Calculated properties

crystal	space group	case	functional	calculated band gap [eV]
ordered Mg0.6Zn0.4O	C2/m, #12	-	DFT (LDA)	2.6
ordered Hf0.5Zr0.5O2	Pmmn, #59	(100) facet, 5.4 Å film	HSE06@PBE	4.4